Calculated properties

## reaction Al(Me-amd)* → Al* + Me-amd* on Al-terminated θ-CuAl2(001) precovered with 10.9 Al per nm², 1.46 nm² cell, Me-amd: N,N'-dimethylacetamidinate
harmonic transition-state theory on rev-vdW-DF2 results
remark: this method missed its lab check on clean surfaces' barriers; an adsorbed state may be short-lived; the saddle has no imaginary mode on a rigid slab; the surface itself rearranges
log10 of the backward rate constant in s⁻¹ (300 °C, per site at unit coverages): 6.9

## HCN* → CH* + N* on the Si-terminated TaSi$_2$(10$\bar{1}$2) surface
harmonic transition-state theory on RPBE//rev-vdW-DF2 results
remark: the surface itself rearranges
log10 of the backward rate constant in s⁻¹ (300 °C, per site at unit coverages): -2.6

## scission of surface-bound AlH(CH$_3$) into surface-bound AlH and CH$_3$ on the Al/Rh termination of RhAl(110)
harmonic transition-state theory on optB88-vdW//rev-vdW-DF2 results
remark: the same calculation in rev-vdW-DF2 missed its lab check on barriers; the barrier may be far too high, as the path may not begin at the reactant's lowest pose
log10 of the backward rate constant in s⁻¹ (300 °C, per site at unit coverages): 9.4

## Al(C₂H₅)₃* + RuCl₂(CO)₃* -> Al(C₂H₅)₃Cl* + RuCl(CO)₃* on Al-terminated RuAl (100)
harmonic transition-state theory on RPBE//rev-vdW-DF2 results
remark: a pose with a barely broken bond is lower; only an estimate, as no saddle converged
log10 of the backward rate constant in s⁻¹ (300 °C, per site at unit coverages): 2.3

## splitting of molecularly adsorbed P2 into 2 P adatoms on Al/Ir-terminated IrAl(110)
harmonic transition-state theory on optB88-vdW//rev-vdW-DF2 results
remark: the same calculation in rev-vdW-DF2 missed its lab check on barriers; no saddle, and the path may rise further
log10 of the backward rate constant in s⁻¹ (300 °C, per site at unit coverages): 11.4

## reaction of adsorbed hfac with adsorbed H$_2$O to give adsorbed Hhfac and adsorbed OH on Ru(0001), Hhfac: hexafluoroacetylacetone (enol), hfac: hexafluoroacetylacetonate
harmonic transition-state theory on optB88-vdW//rev-vdW-DF2 results
remark: the same calculation in rev-vdW-DF2 missed its lab check on barriers
log10 of the backward rate constant in s⁻¹ (300 °C, per site at unit coverages): 12.3

## reaction Mo((CH3)3CN)2(C2H5)Cl* → Mo((CH3)3CN)2(C2H4)Cl* + H* on Mo(110)
harmonic transition-state theory on rev-vdW-DF2 results
remark: this method missed its lab check on barriers
log10 of the backward rate constant in s⁻¹ (300 °C, per site at unit coverages): 2.6

## *CH$_3$Cl → *CH$_3$ + *Cl over Ir(111)
harmonic transition-state theory on RPBE//rev-vdW-DF2 results
remark: a stray imaginary mode, so a lower structure may lie near; the program warned about an electronic state
log10 of the backward rate constant in s⁻¹ (300 °C, per site at unit coverages): -4.0
log10 of the reaction probability per collision from the gas (300 °C): -14.1

## CH$_2$CC* → CHCC* + H* on the Si-terminated NbSi$_2$(10$\bar{1}$2) surface
harmonic transition-state theory on rev-vdW-DF2 results
remark: this method missed its lab check on barriers; the surface itself rearranges
log10 of the backward rate constant in s⁻¹ (300 °C, per site at unit coverages): 3.8

## reaction MoCl* + H* → Mo* + HCl* on Mo/Si-terminated tetragonal MoSi2(110)
harmonic transition-state theory on RPBE//rev-vdW-DF2 results
log10 of the backward rate constant in s⁻¹ (300 °C, per site at unit coverages): 11.9

## OSiO(ads) → SiO(ads) + O(ads) on Si-terminated C54-phase TiSi$_2$(111)
harmonic transition-state theory on optB88-vdW//rev-vdW-DF2 results
remark: the same calculation in rev-vdW-DF2 missed its lab check on barriers; the surface itself rearranges; a lower minimum than the products' lies just after the saddle
log10 of the backward rate constant in s⁻¹ (300 °C, per site at unit coverages): 10.2

## reaction Mo((CH3)3CN)2(HN(CH3)2)(N(CH3)2)N* → Mo((CH3)3CN)2(N(CH3)2)N* + HN(CH3)2* on Mo/N-terminated β-Mo2N(001)
harmonic transition-state theory on RPBE//rev-vdW-DF2 results
remark: the program warned about an electronic state; only an estimate, as no saddle converged
log10 of the backward rate constant in s⁻¹ (300 °C, per site at unit coverages): -2.9

## reaction CN* → C* + N* on Si-terminated CoSi2(111) precovered with 16.1 Si per nm², 1.12 nm² of surface per periodic cell
harmonic transition-state theory on rev-vdW-DF2 results
remark: this method missed its lab check on clean surfaces' barriers; the surface itself rearranges; the saddle has no imaginary mode on a rigid slab; the products may have a lower form, or attract
log10 of the backward rate constant in s⁻¹ (300 °C, per site at unit coverages): 8.0

## reaction HI* → H* + I* on Al/Ni-terminated NiAl(110) precovered with 10.7 O per nm², 0.94 nm² of surface per periodic cell
harmonic transition-state theory on RPBE//rev-vdW-DF2 results
remark: the surface itself rearranges; the saddle is mainly another motion than the bond's breaking
log10 of the backward rate constant in s⁻¹ (300 °C, per site at unit coverages): 4.3

## the reaction H2O* + O* → 2 OH* on Rh(111)
harmonic transition-state theory on RPBE//rev-vdW-DF2 results
log10 of the backward rate constant in s⁻¹ (300 °C, per site at unit coverages): 13.1

## the reaction Si3H8* + F* → SiH3SiH2SiH2* + HF* on Si-terminated Mo3Si(110)
harmonic transition-state theory on RPBE//rev-vdW-DF2 results
remark: an adsorbate has partly split
log10 of the backward rate constant in s⁻¹ (300 °C, per site at unit coverages): 5.9

## SiI$_2$N(C(CH$_3$)(NCH$_3$))(CH$_3$)_ad → Me-amd_ad + SiI$_2$_ad at the (100) surface of Ni$_2$Si (δ phase, Ni-terminated, b < a < c), Me-amd: N,N'-dimethylacetamidinate
harmonic transition-state theory on optB88-vdW//rev-vdW-DF2 results
remark: the same calculation in rev-vdW-DF2 missed its lab check on barriers; a bond is so stretched that an adsorbate may be little more than its pieces; the barrier may be too low, as DFT didn't follow the whole path
log10 of the backward rate constant in s⁻¹ (300 °C, per site at unit coverages): 6.3

## the reaction Al(Me-amd)I* → Al(Me-amd)* + I* on Al/Co-terminated CoAl(110), Me-amd: N,N'-dimethylacetamidinate
harmonic transition-state theory on RPBE//rev-vdW-DF2 results
log10 of the backward rate constant in s⁻¹ (300 °C, per site at unit coverages): 9.7

## splitting of surface-bound CCCC into 2 surface-bound C2 fragments on aluminum-terminated Al$_3$Ta(110)
harmonic transition-state theory on RPBE//rev-vdW-DF2 results
remark: a lower minimum than the products' lies just after the saddle
log10 of the backward rate constant in s⁻¹ (300 °C, per site at unit coverages): 6.6

## Si$_3$H$_8$(ads) → SiH$_3$SiH$_2$(ads) + SiH$_3$(ads) on ZrSi$_2$(021) (Si termination, axis order c < a < b)
harmonic transition-state theory on RPBE//rev-vdW-DF2 results
remark: the saddle is mainly another motion than the bond's breaking
log10 of the backward rate constant in s⁻¹ (300 °C, per site at unit coverages): -2.5
log10 of the reaction probability per collision from the gas (300 °C): -11.0

## reaction chain-C6* → CCCCC* + C* on Co/Si-terminated CoSi(100), chain-C6: a chain of bare carbon atoms
harmonic transition-state theory on RPBE//rev-vdW-DF2 results
remark: the surface itself rearranges; the barrier may be far too high, as the path may not begin at the reactant's lowest pose
log10 of the backward rate constant in s⁻¹ (300 °C, per site at unit coverages): 9.7

## reaction C6H6* → CHCHCHCHCHCH* on Cu(111)
harmonic transition-state theory on RPBE//rev-vdW-DF2 results
log10 of the backward rate constant in s⁻¹ (300 °C): 10.7
log10 of the reaction probability per collision from the gas (300 °C): -31.4

## hydrogen transfer from adsorbed Ta(NH$_2$)F$_5$ to the N-terminated ε-TaN(10$\bar{1}$1) surface to form adsorbed Ta(NH)F$_5$
harmonic transition-state theory on r2SCAN+rVV10//rev-vdW-DF2 results
remark: the same calculation in rev-vdW-DF2 missed its lab check on barriers; the barrier may be far too high, as the path may not begin at the reactant's lowest pose; further bonds break past the saddle
log10 of the backward rate constant in s⁻¹ (300 °C, per site at unit coverages): -13.2

## the reaction Al(N(CH3)2)3* + TiF4* → Al(N(CH3)2)3F* + TiF3* on Al-terminated γ-TiAl(110)
harmonic transition-state theory on RPBE//rev-vdW-DF2 results
remark: may include the slab's own magnetism
log10 of the backward rate constant in s⁻¹ (300 °C, per site at unit coverages): 9.2

## the reaction WCl6* + Al* → WCl5* + AlCl* on W(110)
harmonic transition-state theory on RPBE//rev-vdW-DF2 results
remark: the saddle is mainly another motion than the bond's breaking; further bonds break past the saddle
log10 of the backward rate constant in s⁻¹ (300 °C, per site at unit coverages): -18.1

## the reaction TiF4* + AlH3* → AlH3F* + TiF3* on Al-terminated Al3Ti(110)
harmonic transition-state theory on r2SCAN+rVV10//rev-vdW-DF2 results
remark: the same calculation in rev-vdW-DF2 missed its lab check on barriers; may include the slab's own magnetism
log10 of the backward rate constant in s⁻¹ (300 °C, per site at unit coverages): 7.3

## SiCl$_2$I$_2$* → SiCl$_2$I* + I* on Si-terminated TiSi(210) (b < c < a)
harmonic transition-state theory on r2SCAN+rVV10//rev-vdW-DF2 results
remark: the same calculation in rev-vdW-DF2 missed its lab check on barriers; the barrier may be too low, as DFT didn't follow the whole path; it probably has a faster way to split
log10 of the backward rate constant in s⁻¹ (300 °C, per site at unit coverages): 4.6
log10 of the reaction probability per collision from the gas (300 °C): 0.0